{"compound": "Al3Sc", "space_group": "Pm-3m", "system": "free-standing 1.55 nm diameter [110] nanowire, 64 atoms per repeat, as Al48Sc16, 300 K, current along the wire", "method": "RPBE on rescaled r2SCAN geometries", "remark": "not checked against measurements", "ballistic conductance G_b with E_F shifted by -0.2 eV [G₀]": 9.72, "ballistic conductance G_b with E_F shifted by -0.1 eV [G₀]": 7.34, "ballistic conductance G_b with E_F shifted by +0.1 eV [G₀]": 8.58, "ballistic conductance G_b with E_F shifted by +0.2 eV [G₀]": 7.04}
{"compound": "F2/Cl/Si0.5Ge0.5(100)-(2×1) with 1 ML Cl, i.e. one Cl per surface dimer atom", "system": "associative (non-dissociative) adsorption at 0.82 nm⁻²", "method": "r2SCAN+rVV10", "remark": "one random arrangement of the alloy; at best metastable, as a reacted form is lower in r2SCAN+rVV10", "energy cost of deforming the surface to its adsorbed geometry [eV]": 0.00, "adsorbate contribution to the deformation energy [eV]": 0.01, "interaction energy of adsorbate and substrate frozen in their adsorbed geometries [eV]": -0.16, "change in nonlocal dispersion energy on adsorption [eV]": -0.08, "change in zero-point energy upon adsorption [eV]": 0.01, "top harmonic vibrational wavenumber of the adsorbate [1/cm]": 865}
{"compound": "O-covered NbSi2(10-12) surface with Si termination (atomic O adlayer)", "system": "simulation cell of 1.53 nm² in the surface plane", "method": "optB88-vdW//rev-vdW-DF2", "remark": "not checked against measurements", "E_f per adsorbate at 0.7 nm⁻² (average, referenced to O2(g)) [eV]": -4.00}
{"compound": "decomposition of surface-bound CH3C(CH)N to surface-bound CH3C(C)N and hydrogen adatom on Mo(321)", "method": "harmonic transition-state theory on rev-vdW-DF2", "remark": "this method missed its lab check on barriers", "base-10 logarithm of the forward reaction rate constant in s⁻¹ at 200 °C": 6.2, "base-10 logarithm of the forward reaction rate constant in s⁻¹ at 300 °C": 7.4, "base-10 logarithm of the forward reaction rate constant in s⁻¹ at 400 °C": 8.2, "log₁₀(k_−1/s⁻¹), reverse step, per site with θ = 1 for each reacting adsorbate, T = 300 °C": 4.1}
{"compound": "the aqueous cleavage of the Zr-N bond of Zr(OH)3-NHZr(OH)3 (a cluster model of the oxidised surface of a nitride of Zr) by H3PO4", "system": "3 further explicit waters, etchant at 1 mol/L, a path on which the metal first binds the new group", "method": "PBE0-D3(BJ)/SMD//B3LYP-D4", "remark": "this method missed its lab check; the change with temperature is unreliable; rough, as its top isn't a saddle; the metal has fewer neighbors than in many solids, so may react far more easily than its film; the metal may hold too few waters; ωB97M-V's barriers on metals are below measured ones; forms with a further bridge, which can be much lower, were left out", "log10(k_Eyring/s⁻¹) per bond at 80 °C with 1 mol/L etchant": 4.1, "log10(k_Eyring/s⁻¹) per bond at 160 °C with 1 mol/L etchant": 5.7}
{"compound": "amorphous In-Ga-Zn-O (In:Ga:Zn = 1:1:2)", "system": "O atom (bonded to 1 In and 3 Zn; 3.43 Å from the defect) at interstitial H (charge -1; as a hydroxyl; nearest metals Ga at 2.3 Å, Zn at 2.4 Å, Zn at 2.5 Å, Zn at 2.5 Å and In at 3.1 Å)", "method": "HSE06 on r2SCAN geometries", "remark": "such values missed their lab check; a learned potential made the glass; it may ionize in a larger cell; metals trap two of the electrons, and in HSE06 such forms are almost never as stable as charge +1", "¹⁷O quadrupolar coupling constant C_Q [MHz]": -2.14}
{"compound": "c-boron nitride", "system": "point defect Cl_i, in the lowest-energy configuration along its migration path", "method": "r²SCAN", "remark": "not checked against measurements", "V_rel (q = +1, E_F = VBM) [Å³]": 20.5, "relaxation volume of the defect with charge +1, electron chemical potential at the CBM [Å³]": 21.0}
{"compound": "Ga2O3 (amorphous)", "system": "O atom (of a hydroxyl; neighbours Ga at 1.78 Å (which has 4 O); H at 0.978 Å; 0.98 Å from the defect) at interstitial H (charge -1; as a hydroxyl; nearest metals Ga at 2.4 Å, Ga at 2.7 Å, Ga at 2.8 Å, Ga at 2.9 Å and Ga at 3.1 Å)", "method": "LAK on r2SCAN geometries", "remark": "such values missed their lab check; a learned potential made the glass; metals trap two of the electrons, and in HSE06 such forms are almost never as stable as charge +1", "¹⁷O quadrupolar coupling constant C_Q [MHz]": 6.91, "electric-field-gradient (EFG) asymmetry η": 0.77}
{"compound": "O-deficient perovskite SrTiO3 with 1 O-site vacancy and 2 O-site N per 8 f.u.", "system": "lowest-energy configuration found, zero stress, space group P1, pseudocubic axes with a ≤ b ≤ c", "method": "GGA-PBEsol", "remark": "the same calculation in r2SCAN+rVV10 missed its lab check; functionals disagree on whether it's polar; the cell is polar, so this may be a frozen ferroelectric's response; omits the quantum motion that keeps real SrTiO3 non-polar", "soft-mode frequency ω_s in the a direction [1/cm]": 89, "soft-mode frequency (E ∥ b) [1/cm]": 64, "soft-mode frequency along the c axis [1/cm]": 132, "soft-mode fraction of the ionic dielectric tensor component ε_ion,aa": 0.12, "soft-mode share of the b-axis lattice permittivity": 0.64, "relative contribution of the soft mode to the lattice dielectric constant along c": 0.32}
{"compound": "amorphous In-Ga-Zn-O (In:Ga:Zn = 2:1:1)", "system": "In atom (bonded to 6 O; 2.99 Å from the defect) at interstitial H (charge -1; as a hydroxyl; nearest metals In at 2.5 Å, In at 2.7 Å, Zn at 2.7 Å, In at 2.8 Å and Ga at 3.0 Å)", "method": "r²SCAN", "remark": "not checked against measurements; a learned potential made the glass; metals trap two of the electrons, and in HSE06 such forms are almost never as stable as charge +1; includes a lasting rearrangement of the glass; without the cell's charged background, about 0.2 eV higher per unit of positive charge; with the core hole its sign may differ", "In 1s XPS binding energy shift (initial-state approximation) referenced to the mean of all In sites in the defect-free film [eV]": -0.12, "In 1s BE shift (initial state only, same atom, defective minus pristine) [eV]": 0.13}
{"compound": "monoclinic HfO2", "space_group": "P21/c", "system": "F on O's site next to interstitial H, on the O site with 3 Hf neighbours at a mean 2.08 Å, net spin 0 μB at charge 0 and 1 μB at charge -1", "method": "HISS", "remark": "one charge is never the lowest (negative U); from an extrapolated curve; such values missed their lab check", "Franck–Condon energy E_FC in final charge state -1, from the ground-state geometry of initial charge state 0 [eV]": 0.91, "Huang–Rhys factor on the q = -1 potential energy surface, starting from the q = 0 structure": 24}
{"compound": "gaseous CuH(acac)", "system": "name: (acetylacetonato)hydridocopper", "method": "ωB97M-V without VV10//ωB97X-D3(BJ)", "dipole moment [D]": 3.60}
{"compound": "hydroxylated bixbyite In2O3(111), with 3.4 bridging OH per nm², after replacing 3.4 OH per nm² by Br", "system": "removal of one surface atom as InBr3(g), 1.78 nm² cell", "method": "rev-vdW-DF2//r2SCAN+rVV10", "remark": "not checked against measurements; an upper bound", "removal energy of the most easily removed site found, with surface species providing any ligands [eV]": 4.84}
{"compound": "isolated Mo adatom on free-standing 1H-phase monolayer MoS2 with one S vacancy in the top surface, strained biaxially by +4% (tensile)", "method": "RPBE on r2SCAN+rVV10 geometries", "remark": "the same calculation in r2SCAN+rVV10 missed its lab check; the top is a crossing of two electronic states; a lower path may be missing", "ΔE_TS for atom permeation, referenced to the gas-phase atom [eV]": -1.32, "energy relative to an adatom on the pristine sheet at the transition state for passing through [eV]": -0.22}
{"compound": "gaseous tricarbonyl(methylcyclopentadienyl)manganese (Mn(MeCp)(CO)3)", "system": "C atom (bonded to H, 2 C and Mn; C-C 1.42 to 1.43 Å, C-Mn 2.14 Å; one of 2 alike), gas phase, single molecule", "method": "RPBE ΔSCF on r2SCAN+rVV10 geometries", "remark": "its lab check passed, but lacked some of these elements", "C 1s binding energy (referenced to the vacuum level, calibrated to one measured line) [eV]": 290.65, "C 1s core-level shift with respect to C bound to 4 H atoms in gaseous CH4 [eV]": -0.19}
{"compound": "β-silicon nitride", "space_group": "P6_3/m", "system": "O_N–Mg_Si pair, q = +1, S = 1, 3-coordinate N site, mean N–Si distance 1.74 Å, near-C1 symmetry", "method": "PBEsol on HSE06 geometries", "summed spin population Σρ(Mg) [electrons]": 0.00, "summed spin population Σρ(N) [electrons]": 1.99, "summed spin population Σρ(O) [electrons]": 0.00, "summed spin population Σρ(Si) [electrons]": 0.01}